Computed values

| crystal | symmetry | theory | remark | net magnetic moment [μB/atom] |
|---|---|---|---|---|
| Cu2BeRe4O16 | I4122 | r²SCAN | - | 0.00 |
| AlCr2SeCl5 | Cm | r2SCAN+rVV10 | - | 0.89 |
| yttrium osmium silicide (YOsSi) | P4/nmm, No. 129 | GGA-PBE | - | 0.00 |
| LuMgNi2P2 | P63/mmc | r²SCAN | - | 0.00 |
| Ba2Co2O5 | Pmma | r2SCAN+U | - | 0.00 |
| gold chloride (AuCl) | Cmme, No. 67 | r2SCAN+D4 | - | 0.00 |
| cesium potassium protactinium selenide (CsKPa2Se6) | R32, No. 155 | r2SCAN+rVV10 | - | 0.00 |
| LuY2O4Br | R-3m, No. 166 | HSE | - | 0.00 |
| strontium beryllium nitride (SrBe2N2) | I4/mcm, No. 140 | r²SCAN | - | 0.00 |
| rubidium tin fluoride (RbSnF3) | P63mc, No. 186 | r²SCAN | - | 0.00 |
| cesium radium chloride (CsRaCl3) | Pnma, No. 62 | r2SCAN+rVV10 | - | 0.00 |
| magnesium zinc platinum oxide (MgZnPt2O6) | R3, No. 146 | r²SCAN | - | 0.00 |
| barium nickel cobalt oxide (BaNiCoO4) | R-3, No. 148 | r2SCAN+U | - | 0.00 |
| thallium iron chloride (TlFeCl4) | Cm, No. 8 | r2SCAN+U+rVV10 | - | 0.00 |
| RhBS2 | I-42d, No. 122 | r2SCAN+rVV10 | - | 0.00 |
| lithium barium gallium fluoride (LiBaGaF6) | F-43m, No. 216 | GGA-PBE | - | 0.00 |
| thallium calcium bismuth oxide (TlCa2BiO6) | P21/c, No. 14 | r²SCAN | - | 0.00 |
| cesium tin fluoride (Cs2SnF6) | P-3m1, No. 164 | r2SCAN+rVV10 | - | 0.00 |
| copper nitride (CuN3) | I41/amd, No. 141 | r²SCAN | - | 0.00 |
| CsMgBi | P4/nmm | r²SCAN | - | 0.00 |
| Rb2Te | R-3 | r2SCAN+rVV10 | - | 0.00 |
| intermetallic CeNb4Ru5 | P4/m, No. 83 | r²SCAN | the magnetic order is undecided | 0.12 |
| NaHS | P213, No. 198 | r²SCAN | - | 0.00 |
| intermetallic Pb3Bi | Pmm2, No. 25 | r²SCAN | - | 0.00 |